## clean TiN(100), tricarbonyl(trimethylenemethane)ruthenium adsorbed on a full inhibitor layer of 1,3-dimethylimidazol-2-ylidene (bound by IMe → C5H7N2* + ½ H2; 3.4 per nm²), less one molecule per cell,, surface cell area 1.78 nm²
transition-state theory on rev-vdW-DF2//r2SCAN+rVV10 results
remark: not checked against measurements; with estimated vibrations
log10 of the rate coefficient for molecular desorption in s⁻¹ at 150 °C: 12.4

## non-crystalline RuO₂ skin on Ru(0001) carrying 3.8 OH groups per nm² (native oxide of ruthenium, modelled), bis(ethylcyclopentadienyl)ruthenium adsorbed on a full inhibitor layer of butanethiol (bound by BuSH + OH* → C4H9S* + H2O; 3.8 per nm²), surface cell area 1.57 nm²
transition-state theory on rev-vdW-DF2//r2SCAN+rVV10 results
remark: not checked against measurements; its electronic state is in doubt; one patch of a glass that a learned potential made; with estimated vibrations
log10 of the rate coefficient for molecular desorption in s⁻¹ at 150 °C: 12.4